Within LAK, 21R-SiC (R3m) (remark: doubtful: it includes the strain energy of another functional's geometry) is found to have an enthalpy of formation of -0.30 eV per atom. As measured, SiC (cubic, beta, F-43m) has a formation enthalpy of -65.3 kJ/mol (298.15 K).
Within vdW-DF-cx, α-bismuth monoiodide (initial space group C2/m, form 2) (remark: doubtful: it includes the strain energy of another functional's geometry) is found to have an enthalpy of formation of -0.51 eV per atom.
Within MS2, BaPd2As2 (P4/mmm) (remark: doubtful: it includes the strain energy of another functional's geometry) is found to have an enthalpy of formation of -0.78 eV per atom.
NiCoRu2Si8 (#166) was studied in AM05 (remark: doubtful: it includes the strain energy of another functional's geometry), where its enthalpy of formation equals -0.44 eV per atom.
Within PBE, NbFe6Ge6 (P6/mmm) (remark: doubtful: it includes the strain energy of another functional's geometry) is found to have an enthalpy of formation of -0.13 eV per atom.
Within r²SCAN+D3(BJ), emplectite BiCuS2 (remark: doubtful: it includes the strain energy of another functional's geometry) is found to have an enthalpy of formation of -0.42 eV per atom. Measurements on BiCuS2 (Pnma) find a formation enthalpy of -138.2 kJ/mol (298 K, EMF).
Zn2Pb2S3Se (#156) was studied in PET-OMat-S (machine-learned potential), where its enthalpy of formation equals -0.54 eV per atom.
Within PBEsol, SnSi2Ge3 (#44) is found to have an enthalpy of formation of 0.05 eV per atom.
Ta3HfC2P2 (#156) was studied in MACE-MPA-0 (machine-learned potential), where its enthalpy of formation equals -0.59 eV per atom.
Sn2GeSi (Pmm2) was studied in PBE (remark: doubtful: it includes the strain energy of another functional's geometry), where its enthalpy of formation equals 0.14 eV per atom.
Within PBE, LuYO3 (#167) is found to have an enthalpy of formation of -3.49 eV per atom.
Within PBEsol, Pb4SSeTe2 (#25) is found to have an enthalpy of formation of -0.43 eV per atom.